| compound | symmetry | system | method | remark | result |
|---|---|---|---|---|---|
| CoNi2CuAl4 | R-3m | neutral Al antisite on the Ni site (AlNi), supercell of 32 atoms | r²SCAN+rVV10 | - | average DOS within approximately ±0.4 eV of the Fermi level 0.367 states/eV per atom |
| Ti2CuAl | Pmmm | neutral Ti antisite on the Cu site (TiCu), 32-atom supercell, referenced to the pure elements | AM05 | doubtful: it includes the strain energy of another functional's geometry | defect formation enthalpy ΔHf 0.4 eV |